Calculated properties

GGA-PBE gives Cs3La3Si2I4 (space group Cc) a shortest distance from I to its first shell of neighbours of 3.266 Å and a longest distance from I to its first shell of neighbours of 3.820 Å.

r2SCAN+D3(BJ) predicts that β-BiI (space group C2/m) has a shortest distance from I to its first shell of neighbours of 3.110 Å and a longest distance from I to its first shell of neighbours of 3.125 Å.

PBE+D3(BJ) predicts that BiCuBr$_{2}$I$_{2}$ (space group P2/m) has a shortest distance from I to its first shell of neighbours of 2.782 Å and a longest distance from I to its first shell of neighbours of 3.072 Å.

GGA-PBEsol predicts that Cs$_{2}$Ge$_{2}$Br$_{3}$I$_{3}$ (space group Cm) (biaxial ε$_{∥}$ = -3.6%, (001) plane) (remark: doubtful) has a shortest distance from I to its first shell of neighbours of 2.773 Å.

GGA-PBE predicts that Ni$_{2}$PI (space group Cm) has a shortest distance from I to its first shell of neighbours of 2.522 Å and a longest distance from I to its first shell of neighbours of 2.522 Å.

r2SCAN+D3(BJ) predicts that WAsI (space group Pm) has a shortest distance from I to its first shell of neighbours of 2.700 Å and a longest distance from I to its first shell of neighbours of 2.820 Å.

GGA-PBEsol gives FePI (space group Pmn2$_{1}$) (+2% strain along [010], no Poisson relaxation) (remark: doubtful) a shortest distance from I to its first shell of neighbours of 2.592 Å and a longest distance from I to its first shell of neighbours of 2.907 Å.